Calculated properties

According to r²SCAN, quasi-harmonic to first order, LaBN2 [R-3m] has a mean linear thermal expansion at 300 K by r2SCAN of 5.1 10⁻⁶/K, a mean linear thermal expansion from 300 to 1000 K by r2SCAN of 5.8 10⁻⁶/K and a mean Grüneisen parameter at 300 K by r2SCAN of 0.91.
At the r²SCAN, quasi-harmonic to first order level, tin phosphide (SnP₃) [R-3m] shows a mean linear thermal expansion at 300 K by r2SCAN of 12.9 10⁻⁶/K, a mean linear thermal expansion from 300 to 1000 K by r2SCAN of 13.5 10⁻⁶/K, a mean Grüneisen parameter at 300 K by r2SCAN of 0.97 and a thermal pressure coefficient at 300 K by r2SCAN of 1.67 MPa/K.
According to r²SCAN, quasi-harmonic to first order, Na₂₄BeTe₇F₁₂ [Amm2] has a mean linear thermal expansion at 300 K by r2SCAN of 33.0 10⁻⁶/K, a mean Grüneisen parameter at 300 K by r2SCAN of 1.63 and a thermal pressure coefficient at 300 K by r2SCAN of 3.28 MPa/K.
According to r²SCAN, quasi-harmonic to first order, molybdenum nickel aluminum boride (Mo₄Ni₃Al₅B₄) [Pmmm] has a mean linear thermal expansion at 300 K by r2SCAN of 8.5 10⁻⁶/K, a mean linear thermal expansion from 300 to 1000 K by r2SCAN of 9.7 10⁻⁶/K, a mean Grüneisen parameter at 300 K by r2SCAN of 1.80 and a thermal pressure coefficient at 300 K by r2SCAN of 5.29 MPa/K.
According to r²SCAN, quasi-harmonic to first order, the Ca-Er-Ga compound CaErGa [Pnma] has a mean linear thermal expansion at 300 K by r2SCAN of 13.5 10⁻⁶/K, a mean linear thermal expansion from 300 to 1000 K by r2SCAN of 14.1 10⁻⁶/K, a mean Grüneisen parameter at 300 K by r2SCAN of 0.97 and a thermal pressure coefficient at 300 K by r2SCAN of 1.44 MPa/K.
According to r²SCAN, quasi-harmonic to first order, MgTcP [P4/nmm] has a mean linear thermal expansion at 300 K by r2SCAN of 8.6 10⁻⁶/K, a mean linear thermal expansion from 300 to 1000 K by r2SCAN of 9.4 10⁻⁶/K, a mean Grüneisen parameter at 300 K by r2SCAN of 1.43 and a thermal pressure coefficient at 300 K by r2SCAN of 3.31 MPa/K.
At the r²SCAN, quasi-harmonic to first order level, GeSi₂O₆ [P2₁/c] shows a mean linear thermal expansion at 300 K by r2SCAN of 10.1 10⁻⁶/K, a mean linear thermal expansion from 300 to 1000 K by r2SCAN of 11.7 10⁻⁶/K, a mean Grüneisen parameter at 300 K by r2SCAN of 0.40 and a thermal pressure coefficient at 300 K by r2SCAN of 0.80 MPa/K.
At the r²SCAN, quasi-harmonic to first order level, lutetium rhodium carbide (LuRhC₂) [Amm2] shows a mean linear thermal expansion at 300 K by r2SCAN of 9.1 10⁻⁶/K, a mean linear thermal expansion from 300 to 1000 K by r2SCAN of 10.1 10⁻⁶/K, a mean Grüneisen parameter at 300 K by r2SCAN of 1.60 and a thermal pressure coefficient at 300 K by r2SCAN of 4.05 MPa/K.
At the r²SCAN, quasi-harmonic to first order level, TbNbO4 [C2/c] shows a mean linear thermal expansion at 300 K by r2SCAN of 9.8 10⁻⁶/K, a mean linear thermal expansion from 300 to 1000 K by r2SCAN of 10.9 10⁻⁶/K, a mean Grüneisen parameter at 300 K by r2SCAN of 1.67 and a thermal pressure coefficient at 300 K by r2SCAN of 4.23 MPa/K.
At the r²SCAN, quasi-harmonic to first order level, yttrium ruthenium boride (YRu₂B₂) [Fddd] shows a mean linear thermal expansion at 300 K by r2SCAN of 5.2 10⁻⁶/K, a mean linear thermal expansion from 300 to 1000 K by r2SCAN of 6.3 10⁻⁶/K, a mean Grüneisen parameter at 300 K by r2SCAN of 1.25 and a thermal pressure coefficient at 300 K by r2SCAN of 2.93 MPa/K.
According to r²SCAN, quasi-harmonic to first order, TmNiSn [Pnma] has a mean linear thermal expansion at 300 K by r2SCAN of 12.1 10⁻⁶/K, a mean linear thermal expansion from 300 to 1000 K by r2SCAN of 12.5 10⁻⁶/K, a mean Grüneisen parameter at 300 K by r2SCAN of 1.76 and a thermal pressure coefficient at 300 K by r2SCAN of 3.66 MPa/K.
According to r²SCAN, quasi-harmonic to first order, dysprosium molybdenum boride (DyMoB₄) [Pbam] has a mean linear thermal expansion at 300 K by r2SCAN of 5.2 10⁻⁶/K, a mean linear thermal expansion from 300 to 1000 K by r2SCAN of 6.8 10⁻⁶/K, a mean Grüneisen parameter at 300 K by r2SCAN of 1.33 and a thermal pressure coefficient at 300 K by r2SCAN of 3.40 MPa/K.
At the r²SCAN, quasi-harmonic to first order level, K₄Mg₄H₃F₉ [Pm-3n] shows a mean linear thermal expansion at 300 K by r2SCAN of 19.1 10⁻⁶/K, a mean Grüneisen parameter at 300 K by r2SCAN of 1.42 and a thermal pressure coefficient at 300 K by r2SCAN of 3.58 MPa/K.
At the r²SCAN, quasi-harmonic to first order level, LiNi2Ga3 [P-3m1] shows a mean linear thermal expansion at 300 K by r2SCAN of 19.1 10⁻⁶/K, a mean Grüneisen parameter at 300 K by r2SCAN of 2.26 and a thermal pressure coefficient at 300 K by r2SCAN of 6.99 MPa/K.
At the r²SCAN, quasi-harmonic to first order level, Zr₂BN [Cmcm] shows a mean linear thermal expansion at 300 K by r2SCAN of 5.7 10⁻⁶/K, a mean linear thermal expansion from 300 to 1000 K by r2SCAN of 6.8 10⁻⁶/K and a mean Grüneisen parameter at 300 K by r2SCAN of 1.41.
At the r²SCAN, quasi-harmonic to first order level, YSiB [P-6m2] shows a mean linear thermal expansion at 300 K by r2SCAN of 8.3 10⁻⁶/K, a mean linear thermal expansion from 300 to 1000 K by r2SCAN of 9.7 10⁻⁶/K and a mean Grüneisen parameter at 300 K by r2SCAN of 1.48.